DFT results

[r2SCAN] ScAuGe (F-43m, No. 216): calculated E_g^dir = 0.962 eV
[HSE06] Y3Fe2Zn (P4/mmm): DOS near E_F (about ±0.2 eV) = 0.495 states/eV per atom, spin polarization near the Fermi level = -3.06 %, largest on-site spin moment = 3.408 μB
[MN15] SrHSCl (P63mc, No. 186): calculated E_g^dir = 6.082 eV
[r2SCAN] disilicon dinitride oxide (Si2N2O) (Cmc21, No. 36) (remark: without LO-TO splitting): ω_max(Γ) = 1086 1/cm